Computed values

MgInBr2Cl [P4/mmm, tetragonal], +3% uniaxial deformation along [110], cell otherwise fixed by HSE06 → mean nearest-neighbor separation 2.799 Å, shortest Cl–X distance (X in the first shell) 2.444 Å, maximum distance from Cl to its first-shell neighbors 2.444 Å